{"compound": "a-InGaZnO4 at a low density of 4.75 g/cm³", "system": "Zn atom (bonded to 4 O; 4.00 Å from the defect) at an O vacancy holding one H (charge -1; as H on metal; the missing O was bonded to 2 In and 1 Ga; nearest metals Ga at 1.9 Å, In at 2.0 Å, In at 3.1 Å, Zn at 3.1 Å and In at 3.8 Å)", "method": "HSE06 on r2SCAN geometries", "remark": "such values missed their lab check; a learned potential made the glass; it may ionize in a larger cell; metals trap two of the electrons, and in HSE06 such forms are almost never as stable as charge +1", "C_Q (e²qQ/h) of ⁶⁷Zn [MHz]": -15.7}
{"compound": "amorphous Ga-Zn oxide (Ga:Zn = 1:2)", "system": "Zn atom (bonded to 4 O at 1.92 to 2.05 Å) (the higher in coupling of 2 such), defect-free, quenched sample 2", "method": "LAK on r2SCAN geometries", "remark": "such values missed their lab check; a learned potential made the glass", "C_Q (e²qQ/h) of ⁶⁷Zn [MHz]": 9.1}
{"compound": "a-InGaZnO (In:Ga:Zn = 1:1:4)", "system": "Zn atom (bonded to 4 O and 1 H; to 4 O without the defect; 1.98 Å from the defect) at interstitial H (charge -1; as H on metal; nearest metals Zn at 1.6 Å, Zn at 2.0 Å, Zn at 2.5 Å, Zn at 2.7 Å and Zn at 3.1 Å)", "method": "HSE06 on r2SCAN geometries", "remark": "such values missed their lab check; a learned potential made the glass; usually not the lowest form at this charge", "C_Q (e²qQ/h) of ⁶⁷Zn [MHz]": -14.3}
{"compound": "amorphous In-Zn oxide (In:Zn = 1:5)", "system": "Zn atom (bonded to 4 O; 3.94 Å from the defect) at an O vacancy holding one H (charge +1; as H on metal; the missing O was bonded to 3 In; nearest metals In at 2.1 Å, In at 2.2 Å, In at 2.9 Å, In at 3.5 Å and Zn at 3.6 Å)", "method": "LAK on r2SCAN geometries", "remark": "such values missed their lab check; a learned potential made the glass", "C_Q (e²qQ/h) of ⁶⁷Zn [MHz]": -16.9}